* BPSG (Si28B6P4O75 model, Si:B:P = 14:3:2), reaction P-O + CH3OH → P-OCH3 + H-O of one molecule with one P-O bond, at one 1.58 Å bond picked for a low transition state, with the attacked P bonded to 4 O, and the leaving O to 1 P and 1 Si at an angle of 137° to the bond, with the molecule beside it, before it reacts: r²SCAN+rVV10 (remark: the glass is a bond-switching model) Bader atomic charge Q of the attacked phosphorus centre 3.77 e, q_Bader(leaving O) -1.59 e, net Bader charge on the reacting molecule's O -1.22 e, partial charge (Bader) on the transferred H 0.65 e
* phosphosilicate glass with one P to eight Si (modelled as Si32P4O74), reaction P-O + HBr → P-Br + H-O of one molecule with one P-O bond, at one 1.6 Å bond picked for a low transition state, with the attacked P bonded to 4 O, and the leaving O to 2 P at an angle of 133° to the bond, in the product: r²SCAN+rVV10 (remark: the glass is a bond-switching model) Bader atomic charge Q of the attacked phosphorus centre 3.30 e, q_Bader(leaving O) -1.47 e, net Bader charge on the reacting molecule's Br -0.33 e, partial charge (Bader) on the transferred H 0.69 e